Calculated properties

YPdAuAg (space group I-4m2) by SevenNet-0 (machine-learned potential) (remark: doubtful: it relaxed to a cell whose proportions differ from the given one's by over 8%) => formation enthalpy -0.63 eV atom⁻¹
monoclinic SrCa2Cu3O6 (space group C2/m) by HSE06 => formation enthalpy -1.70 eV atom⁻¹
orthorhombic ZrNb2VN4 (space group Pmm2) by SCAN+rVV10 (remark: doubtful: it includes the strain energy of another functional's geometry) => formation enthalpy -1.44 eV atom⁻¹
monoclinic ordered Cs0.5KNa0.5AuAs (space group Pm) by r2SCAN => formation enthalpy -0.58 eV atom⁻¹
PdRh2Se4 (space group Fd-3m) by MS-PBEl (remark: doubtful: it includes the strain energy of another functional's geometry) => formation enthalpy -0.38 eV atom⁻¹
Cu3SbTe4 (space group I-42m) by SG4 (remark: doubtful: it includes the strain energy of another functional's geometry) => formation enthalpy 0.01 eV atom⁻¹
rhombohedral ordered MgAl0.5Ga1.5O4 (space group R-3m) by HSE06 => formation enthalpy -2.48 eV atom⁻¹
monoclinic ordered CdGeP0.5As1.5 (space group C2) by AM05 (remark: doubtful: it includes the strain energy of another functional's geometry) => formation enthalpy -0.06 eV atom⁻¹
monoclinic Ga2AlB2P5 (space group Cm) by r²SCAN+D4 => formation enthalpy -0.39 eV atom⁻¹
trigonal RuIr (space group P-3m1) by r²SCAN+rVV10 (remark: doubtful: it includes the strain energy of another functional's geometry) => formation enthalpy -0.02 eV atom⁻¹
Ag3O4 (space group P21/c) by vdW-DF-C09 => formation enthalpy -0.17 eV atom⁻¹
Mg2Hg4MnZnTe8 (space group I-42m) by BEEF-vdW (remark: doubtful: it includes the strain energy of another functional's geometry) => formation enthalpy -0.31 eV atom⁻¹
orthorhombic PdIn3 (space group Cmcm) by AM05 (remark: doubtful: it includes the strain energy of another functional's geometry) => formation enthalpy -0.28 eV atom⁻¹
tetragonal VCu8 (space group I4/mmm) by PBEsol (remark: not the ground state) => formation enthalpy 0.12 eV atom⁻¹
orthorhombic In7Sn5 (space group Pmm2) by r²SCAN+SOC => formation enthalpy 0.10 eV atom⁻¹
B8As3P5 (space group Cm) by r²SCAN+D4 (remark: doubtful: it includes the strain energy of another functional's geometry) => formation enthalpy -0.34 eV atom⁻¹
rhombohedral Nb3WPt2Al6 (space group R3m) by AM05 (remark: doubtful: it includes the strain energy of another functional's geometry) => formation enthalpy -0.59 eV atom⁻¹
monoclinic cesium tetrafluoroantimonate(III) (space group C2) by LDA (remark: doubtful: it relaxed to a cell whose proportions differ from the given one's by over 8%) => formation enthalpy -2.61 eV atom⁻¹
Al5Ga3P4As4 (space group Cm) by r2SCAN => formation enthalpy -0.36 eV atom⁻¹
CaP (space group P-62m) by PBEsol => formation enthalpy -1.12 eV atom⁻¹
monoclinic ordered Mg0.25Cd0.5Zn0.25O (space group C2/m) by MACE-MPA-0 (machine-learned potential) => formation enthalpy -1.60 eV atom⁻¹
tetragonal Ti4RuAg (space group P4/mmm) by r²SCAN+D3(BJ)-ATM => formation enthalpy -0.30 eV atom⁻¹
cubic Ba2HfNbO6 (space group Fm-3m) by PBEsol => formation enthalpy -3.24 eV atom⁻¹
tetragonal Mg5ZnO6 (space group P-4m2) by HSE06 => formation enthalpy -2.49 eV atom⁻¹
orthorhombic TiRh (space group Cmcm) by HSE06 (remark: doubtful: it includes the strain energy of another functional's geometry) => formation enthalpy -0.97 eV atom⁻¹ [experiment: TiRh (phase not stated): formation enthalpy = -143 kJ/mol (calorimetry at 1400 K, high-temperature mixing calorimetry)]
rhombohedral Mg2Pb3S3Se2 (space group R3m) by rVV10 (remark: doubtful: it includes the strain energy of another functional's geometry) => formation enthalpy -0.91 eV atom⁻¹
monoclinic Zr2Pt2Ga (space group C2/c) by MS-PBEl (remark: doubtful: it includes the strain energy of another functional's geometry) => formation enthalpy -1.03 eV atom⁻¹
monoclinic Pd8AuSn2 (space group C2/m) by r2SCAN => formation enthalpy -0.36 eV atom⁻¹
monoclinic Sc6Co3AsP2 (space group C2) by r2SCAN => formation enthalpy -0.92 eV atom⁻¹
tetragonal ordered Ba0.5Ca0.5Mg2Au3 (space group I4/mmm) by WC (remark: doubtful: it includes the strain energy of another functional's geometry) => formation enthalpy -0.58 eV atom⁻¹
tetragonal SrVCoP2 (space group I-4m2) by HSE06 (remark: doubtful: it includes the strain energy of another functional's geometry) => formation enthalpy -0.89 eV atom⁻¹
tetragonal Zr2Ge (space group I4/mcm) by HSE06 (remark: doubtful: it includes the strain energy of another functional's geometry) => formation enthalpy -0.84 eV atom⁻¹